DFT results

We ran DFT (r2SCAN) on LiTlS$_2$ in I4/mcm, No. 140 and found that its net moment is 0.0 μB/atom.

We ran r2SCAN with independent particles and HSE06's gap, where absorption reaches 1 per μm on CsSnF3 in Pm-3m and found that its photon energy at which absorption reaches 1 per μm is 2.33 eV.

When Cd2SiO4 in Fddd is calculated with hybrid DFT (HSE06), the theoretical least direct gap is 3.32 eV.

When PdGeS$_3$ in C2/m, No. 12 is calculated with hybrid DFT (HSE06), the theoretical least direct gap is 2.53 eV.

We ran DFT (r2SCAN) on NaPtB in P$\bar{6}$m2, No. 187 and found that its density is 7.54 g/cm³, its energy above competing phases is 98 meV/atom, its cohesive energy is 4.58 eV/atom and its states at Fermi level is 0.28 per eV per atom.

We ran Boltzmann equation in PET-MAD, on a structure that the potential relaxed and DFT didn't on TlCuSnSe$_3$ in P$\bar{3}$1m, No. 162 (temperature: 300) and found that its share of the lattice thermal conductivity that is tunnelling between modes at 300 K by the Boltzmann equation in a learned potential is 23 %, its share of the heat-carrying phonons' scattering that is by four-phonon collisions at 300 K by the Boltzmann equation in a learned potential is 15 % and its free path beyond which half of the heat is carried at 300 K by the Boltzmann equation in a learned potential is 4.4 nm.

When GaSi$_2$P in R3m, No. 160 is calculated with a learned potential, harmonic, on a structure that the potential relaxed and DFT didn't, the lowest optical phonon at Γ (negative if imaginary) by a learned potential is 99 cm⁻¹, the highest phonon at Γ without the LO shift by a learned potential is 522 cm⁻¹, the lowest phonon among the waves that double the cell (negative if imaginary) by a learned potential is 70 cm⁻¹, the most imaginary phonon (negative, or 0 if there is none) by a learned potential is 0 cm⁻¹, the top of the phonon spectrum by a learned potential is 523 cm⁻¹ and the mean phonon frequency by a learned potential is 299 cm⁻¹.

We ran r2SCAN+rVV10 on Tl$_2$PbSe$_2$ in R$\bar{3}$m, No. 166 and found that its volume is 30 Å³/atom.

We ran DFT (r2SCAN) on CaZnSi in P6$_3$/mmc, No. 194 and found that its energy of formation is -0.5 eV/atom.

We ran DFT (r2SCAN) on LiPt$_3$Zn$_2$H in P4/mmm, No. 123 and found that its phonon-limited resistivity at 300 K is 4 μΩ cm.

When RhIrP in F$\bar{4}$3m, No. 216 is calculated with r2SCAN, for the best-conducting or the mean polarisation, the energy of the lowest plasmon for the best-conducting or the mean polarisation is 22.04 eV.

We ran r2SCAN+rVV10 on BaRhH2 in Cmcm and found that its density is 6.06 g/cm³, its energy above competing phases is 99 meV/atom, its cohesive energy is 3.63 eV/atom and its states at Fermi level is 0.23 per eV per atom.

We ran DFT (r2SCAN) on LiSrGa$_3$ in R$\bar{3}$m, No. 166 and found that its phonon-limited resistivity at 300 K is 40 μΩ cm.

We ran r2SCAN+rVV10 on Hg$_2$SiTe$_4$ in I$\bar{4}$, No. 82 and found that its density is 6.95 g/cm³, its energy above competing phases is -20 meV/atom and its cohesive energy is 2.48 eV/atom.

We ran r2SCAN+rVV10 on Li$_2$CdGeTe$_4$ in I$\bar{4}$, No. 82 and found that its energy of formation is -0.6 eV/atom.

When CaYCdIn in F$\bar{4}$3m, No. 216 is calculated with DFT (r2SCAN), the phonon-limited resistivity at 300 K along the best direction in r2SCAN is 20.25 μΩ cm, the ratio of the highest to the lowest resistivity by direction in r2SCAN is 1, the phonon-limited resistivity at 77 K by Ziman's formula in r2SCAN is 4.09 μΩ cm, the rise of the phonon-limited resistivity with temperature at 300 K in r2SCAN is 0.35 % per K, the Drude lifetime of the electrons at 300 K in r2SCAN is 15.3 fs and the plasma energy in r2SCAN is 3.98 eV.

When CaMgSi (calcium magnesium silicide) in F$\bar{4}$3m, No. 216 is calculated with r2SCAN+rVV10, the net moment is 0.0 μB/atom.

When ordered BiI$_{2.5}$Cl$_{0.5}$ in Cm, No. 8 is calculated with r2SCAN with spin-orbit coupling, the Rashba coefficient of the conduction edge in r2SCAN is 0.09 eV Å, the share of the conduction edge's spins on one axis in r2SCAN is 96 %, the overall share of the conduction edge's spins on one axis in r2SCAN is 77 % and the valley splitting of the valence edge in r2SCAN is 0.000 meV.

We ran r2SCAN+rVV10 on NbON (niobium oxynitride) in I4$_1$md, No. 109 and found that its net moment is 0.0 μB/atom.

When Chevrel phase HoMo$_6$Se$_8$ is calculated with r2SCAN+rVV10, the density is 7.55 g/cm³, the energy above competing phases is 16 meV/atom and the states at Fermi level is 0.47 per eV per atom.

We ran DFT (r2SCAN) on Na3Sn in Immm and found that its volume is 28 Å³/atom.

We ran DFT (r2SCAN) on Li$_3$CuBr$_3$Cl in P3m1, No. 156 and found that its energy of formation is -1.5 eV/atom.

When Na3AlP2 in Ibam is calculated with hybrid DFT (HSE06), the theoretical least direct gap is 2.41 eV.

When Na$_2$TlGaTe$_4$ in I$\bar{4}$2m, No. 121 is calculated with r2SCAN+rVV10, the energy of formation is -0.6 eV/atom.